formula & system & theory & remark & result \\
\hline
BAs:O (F-43m, [O] = 2.3×10²¹ cm⁻³, 6.25% of the As sublattice) & neutral dopants in a periodic supercell, undoped r2SCAN lattice parameters, C2v site symmetry, without SOC & HSE06 on r2SCAN geometries & not checked against measurements; the conduction band edge is ill-defined & doping-induced energy shift of the lowest sublevel of the split minority-spin conduction band minimum -0.403 eV; spectral weight of the lowest level of the split conduction band edge (minority spin) 37 %; doping-induced shift of the second-lowest level of the split conduction band edge (minority spin) 0.372 eV; share of the conduction-band-edge spectral weight in its second-lowest split component (minority spin) 8 %; minority-spin doping-induced shift of the third-lowest split conduction band edge level 0.642 eV; spectral weight of the third-lowest level into which the conduction band edge splits, minority spin 44 % \\
selenium-doped GaSb (F-43m) with a dopant concentration of 2.7×10²⁰ atoms/cm³ (1.56% of the antimony replaced) & regular array of uncharged dopant atoms, r2SCAN+rVV10-optimized cell of the undoped host, spin-orbit effects omitted & LAK on r2SCAN geometries & not checked against measurements; the conduction band edge is ill-defined & energy of the lowest split conduction-band-edge level in the doped crystal relative to the undoped edge -0.277 eV; unfolding weight of the lowest-energy CBM sublevel 41 %; doping-induced shift of the second-lowest level of the split conduction band edge 0.049 eV; Bloch spectral weight of the next-to-lowest level of the split CB edge 51 % \\
2H-phase MoSe2 (P63/mmc) with 4.17% Mn-for-Mo substitution (dopant concentration 6.7×10²⁰ cm⁻³) & bulk layered crystal, periodic neutral dopants, undoped r2SCAN+rVV10 lattice, site symmetry mm2, no SOC & TASK on r2SCAN+rVV10 geometries & not checked against measurements; another form is close in energy, and other methods may prefer it & doping-induced energy shift of the lowest sublevel of the split minority-spin conduction band minimum -0.056 eV; spectral weight of the lowest level of the split conduction band edge (minority spin) 54 %; doping-induced shift of the second-lowest level of the split conduction band edge (minority spin) 0.031 eV; share of the conduction-band-edge spectral weight in its second-lowest split component (minority spin) 22 %; minority-spin doping-induced shift of the third-lowest split conduction band edge level 0.159 eV; spectral weight of the third-lowest level into which the conduction band edge splits, minority spin 10 % \\
HfS2 (P-3m1) with Cl on 2.08% of the S sites (6.2×10²⁰ cm⁻³) & bulk layered crystal, periodic array of neutral dopants, at the undoped r2SCAN+rVV10 lattice, no spin-orbit coupling & TASK on r2SCAN+rVV10 geometries & not checked against measurements & energy of the lowest split conduction-band-edge level in the doped crystal relative to the undoped edge -0.071 eV; unfolding weight of the lowest-energy CBM sublevel 28 %; doping-induced shift of the second-lowest level of the split conduction band edge -0.021 eV; Bloch spectral weight of the next-to-lowest level of the split CB edge 62 %; ΔE on doping (3rd-lowest sublevel of the split CB edge) 0.141 eV; percentage spectral weight of the third-lowest split CBM level 10 % \\
crystalline GaAlAs2 (P-4m2) with 3.4×10²⁰ cm⁻³ of Si impurities at 3.12% Ga-site occupancy & ordered alloy, periodically repeated neutral dopants, lattice constants fixed at the undoped r2SCAN values, no SOC & LAK on r2SCAN geometries & not checked against measurements & energy of the lowest split conduction-band-edge level in the doped crystal relative to the undoped edge -0.154 eV; unfolding weight of the lowest-energy CBM sublevel 37 %; doping-induced shift of the second-lowest level of the split conduction band edge -0.043 eV; Bloch spectral weight of the next-to-lowest level of the split CB edge 48 %; ΔE on doping (3rd-lowest sublevel of the split CB edge) 0.094 eV; percentage spectral weight of the third-lowest split CBM level 9 % \\
4H-SiC (P63mc) with Te on 6.25% of the Si sites (3.0×10²¹ cm⁻³) & periodic array of neutral dopants, site beside 4 C (quasi-cubic), at the undoped r2SCAN lattice, site symmetry m, no spin-orbit coupling & HSE06 on r2SCAN geometries & not checked against measurements; its carriers are neither clearly free nor bound; the conduction band edge is ill-defined & energy of the lowest split conduction-band-edge level in the doped crystal relative to the undoped edge -1.946 eV; unfolding weight of the lowest-energy CBM sublevel 14 %; doping-induced shift of the second-lowest level of the split conduction band edge -0.206 eV; Bloch spectral weight of the next-to-lowest level of the split CB edge 32 %; ΔE on doping (3rd-lowest sublevel of the split CB edge) -0.079 eV; percentage spectral weight of the third-lowest split CBM level 17 % \\
InP (F-43m) with N on 1.56% of the P sites (3.1×10²⁰ cm⁻³) & periodic array of neutral dopants, at the undoped r2SCAN+rVV10 lattice, no spin-orbit coupling & TASK on r2SCAN geometries & not checked against measurements & energy of the lowest split conduction-band-edge level in the doped crystal relative to the undoped edge -0.411 eV; unfolding weight of the lowest-energy CBM sublevel 51 %; doping-induced shift of the second-lowest level of the split conduction band edge 0.258 eV; Bloch spectral weight of the next-to-lowest level of the split CB edge 45 % \\
hexagonal ZnO (P63mc) with Tl substituting for 6.25% of the Zn atoms (2.6×10²¹ cm⁻³) & neutral dopants on a regular lattice, r2SCAN cell of the dopant-free crystal, SOC off & DFT-r2SCAN & not checked against measurements & energy of the lowest split conduction-band-edge level in the doped crystal relative to the undoped edge -0.675 eV; unfolding weight of the lowest-energy CBM sublevel 80 %; doping-induced shift of the second-lowest level of the split conduction band edge 1.545 eV; Bloch spectral weight of the next-to-lowest level of the split CB edge 17 % \\
Se_N-doped cubic BN (F-43m) at 6.25% N-site occupancy (5.3×10^21 cm^-3) & neutral dopants on a regular lattice, r2SCAN cell of the dopant-free crystal, SOC off & LAK on r2SCAN geometries & not checked against measurements & energy of the lowest split conduction-band-edge level in the doped crystal relative to the undoped edge -1.041 eV; unfolding weight of the lowest-energy CBM sublevel 31 %; doping-induced shift of the second-lowest level of the split conduction band edge -0.211 eV; Bloch spectral weight of the next-to-lowest level of the split CB edge 66 % \\
2H-phase MoSe2 (P63/mmc) with 1% Cl-for-Se substitution (dopant concentration 3.2×10²⁰ cm⁻³) & bulk layered material, dopants in the neutral charge state, periodically repeated, pristine-host r2SCAN+rVV10 cell, 3m point symmetry at the dopant site, without SOC & r2SCAN on r2SCAN+rVV10 geometries & not checked against measurements; another form is close in energy, and other methods may prefer it & ΔE on doping (lowest sublevel of the split CB edge, majority spin) -0.059 eV; lowest majority-spin CBM sublevel spectral weight 66 %; change in energy on doping of the second-lowest component of the split majority-spin conduction band edge 0.017 eV; SW of the second-lowest conduction-band-edge sublevel, majority spin 28 % \\
cubic BN (F-43m) with S on 6.25% of the N sites (5.3×10²¹ cm⁻³) & periodic array of neutral dopants, at the undoped r2SCAN lattice, no spin-orbit coupling & DFT-r2SCAN & not checked against measurements & energy of the lowest split conduction-band-edge level in the doped crystal relative to the undoped edge -0.557 eV; unfolding weight of the lowest-energy CBM sublevel 32 %; doping-induced shift of the second-lowest level of the split conduction band edge -0.350 eV; Bloch spectral weight of the next-to-lowest level of the split CB edge 66 % \\
BP:C (F-43m, [C] = 1.3×10²¹ cm⁻³, 3.12% of the B sublattice) & neutral dopants on a regular lattice, r2SCAN cell of the dopant-free crystal, SOC off & DFT-r2SCAN & not checked against measurements & energy of the lowest split conduction-band-edge level in the doped crystal relative to the undoped edge -0.154 eV; unfolding weight of the lowest-energy CBM sublevel 79 %; doping-induced shift of the second-lowest level of the split conduction band edge 0.042 eV; Bloch spectral weight of the next-to-lowest level of the split CB edge 15 % \\
oxygen-doped AlP (F-43m) with a dopant concentration of 3.8×10²⁰ atoms/cm³ (1.56% of the phosphorus replaced) & non-SOC calculation, ordered array of charge-neutral dopants, undoped r2SCAN cell parameters, dopant point group 3m & LAK on r2SCAN geometries & not checked against measurements & doping-induced energy shift of the lowest sublevel of the split minority-spin conduction band minimum -0.202 eV; spectral weight of the lowest level of the split conduction band edge (minority spin) 18 %; doping-induced shift of the second-lowest level of the split conduction band edge (minority spin) 0.023 eV; share of the conduction-band-edge spectral weight in its second-lowest split component (minority spin) 66 %; minority-spin doping-induced shift of the third-lowest split conduction band edge level 0.272 eV; spectral weight of the third-lowest level into which the conduction band edge splits, minority spin 15 % \\
GaP:Ge (F-43m, [Ge] = 1.5×10²¹ cm⁻³, 6.25% of the Ga sublattice) & neutral dopants on a regular lattice, r2SCAN cell of the dopant-free crystal, SOC off & HSE06 on r2SCAN geometries & not checked against measurements; its carriers are neither clearly free nor bound; the conduction band edge is ill-defined & ΔE on doping (lowest sublevel of the split CB edge, majority spin) -0.313 eV; lowest majority-spin CBM sublevel spectral weight 65 %; change in energy on doping of the second-lowest component of the split majority-spin conduction band edge 0.038 eV; SW of the second-lowest conduction-band-edge sublevel, majority spin 30 % \\
Zn2SnO4 (P4122) with Hf on 12.5% of the Zn sites (3.1×10²¹ cm⁻³) & periodic array of neutral dopants, site beside 6 O, at the undoped r2SCAN lattice, site symmetry 1, no spin-orbit coupling & HSE06 on r2SCAN geometries & not checked against measurements; another form is close in energy, and other methods may prefer it; the conduction band edge is ill-defined & energy of the lowest split conduction-band-edge level in the doped crystal relative to the undoped edge -1.247 eV; unfolding weight of the lowest-energy CBM sublevel 60 %; doping-induced shift of the second-lowest level of the split conduction band edge 1.118 eV; Bloch spectral weight of the next-to-lowest level of the split CB edge 33 % \\
AlP:S (F-43m, [S] = 1.5×10²¹ cm⁻³, 6.25% of the P sublattice) & neutral dopants on a regular lattice, r2SCAN cell of the dopant-free crystal, SOC off & HSE06 on r2SCAN geometries & not checked against measurements & energy of the lowest split conduction-band-edge level in the doped crystal relative to the undoped edge -0.261 eV; unfolding weight of the lowest-energy CBM sublevel 33 %; doping-induced shift of the second-lowest level of the split conduction band edge -0.036 eV; Bloch spectral weight of the next-to-lowest level of the split CB edge 67 % \\
selenium-doped 4H-SiC (P6_3mc) containing 3.0×10²¹ cm⁻³ of substitutional Se_Si (6.25% of that sublattice) & neutral dopant in a periodic supercell, quasi-cubic site with 4 C neighbors, undoped r2SCAN lattice parameters, Cs site symmetry, without SOC & LAK on r2SCAN geometries & not checked against measurements; another form is close in energy, and other methods may prefer it; the conduction band edge is ill-defined & energy of the lowest split conduction-band-edge level in the doped crystal relative to the undoped edge -0.364 eV; unfolding weight of the lowest-energy CBM sublevel 40 %; doping-induced shift of the second-lowest level of the split conduction band edge -0.023 eV; Bloch spectral weight of the next-to-lowest level of the split CB edge 25 %; ΔE on doping (3rd-lowest sublevel of the split CB edge) 0.178 eV; percentage spectral weight of the third-lowest split CBM level 13 % \\
In2O3:Te (Ia-3, [Te] = 9.5×10²⁰ cm⁻³, 3.12% of In sites) & r2SCAN cell dimensions of the dopant-free crystal, periodic neutral dopants on 6-coordinate sites with O ligands, local point group 3, spin-orbit effects excluded & LAK on r2SCAN geometries & not checked against measurements; another form is close in energy, and other methods may prefer it & energy of the lowest split conduction-band-edge level in the doped crystal relative to the undoped edge -1.091 eV; unfolding weight of the lowest-energy CBM sublevel 32 %; doping-induced shift of the second-lowest level of the split conduction band edge 0.390 eV; Bloch spectral weight of the next-to-lowest level of the split CB edge 65 % \\
2H-phase MoSe2 (P63/mmc) with 1.56% Cl-for-Se substitution (dopant concentration 5.0×10²⁰ cm⁻³) & bulk layered material, dopants in the neutral charge state, periodically repeated, pristine-host r2SCAN+rVV10 cell, 3m point symmetry at the dopant site, without SOC & LAK on r2SCAN+rVV10 geometries & not checked against measurements; another form is close in energy, and other methods may prefer it & energy of the lowest split conduction-band-edge level in the doped crystal relative to the undoped edge -0.073 eV; unfolding weight of the lowest-energy CBM sublevel 57 %; doping-induced shift of the second-lowest level of the split conduction band edge -0.011 eV; Bloch spectral weight of the next-to-lowest level of the split CB edge 35 % \\
nitrogen-doped CdTe (F-43m) with a dopant concentration of 9.0×10²⁰ atoms/cm³ (6.25% of the tellurium replaced) & regular array of uncharged dopant atoms, r2SCAN+rVV10-optimized cell of the undoped host, spin-orbit effects omitted & HSE06 on r2SCAN geometries & not checked against measurements & energy of the lowest split conduction-band-edge level in the doped crystal relative to the undoped edge -0.334 eV; unfolding weight of the lowest-energy CBM sublevel 88 %; doping-induced shift of the second-lowest level of the split conduction band edge 1.730 eV; Bloch spectral weight of the next-to-lowest level of the split CB edge 9 % \\
4H-SiC (P63mc) with Be on 1.56% of the C sites (7.6×10²⁰ cm⁻³) & periodic array of neutral dopants, site beside 4 Si (quasi-cubic), at the undoped r2SCAN lattice, site symmetry 3m, no spin-orbit coupling & TASK on r2SCAN geometries & not checked against measurements; another form is close in energy, and other methods may prefer it & doping-induced energy shift of the lowest sublevel of the split minority-spin conduction band minimum 0.024 eV; spectral weight of the lowest level of the split conduction band edge (minority spin) 62 %; doping-induced shift of the second-lowest level of the split conduction band edge (minority spin) 0.176 eV; share of the conduction-band-edge spectral weight in its second-lowest split component (minority spin) 28 % \\
3C-SiC (space group F-43m) doped with 1.5×10²¹ cm⁻³ Pb occupying 3.12% of the C sites & neutral dopants on a regular lattice, r2SCAN cell of the dopant-free crystal, SOC off & HSE06 on r2SCAN geometries & not checked against measurements; the conduction band edge is ill-defined & energy of the lowest split conduction-band-edge level in the doped crystal relative to the undoped edge -0.422 eV; unfolding weight of the lowest-energy CBM sublevel 31 %; doping-induced shift of the second-lowest level of the split conduction band edge 0.143 eV; Bloch spectral weight of the next-to-lowest level of the split CB edge 64 % \\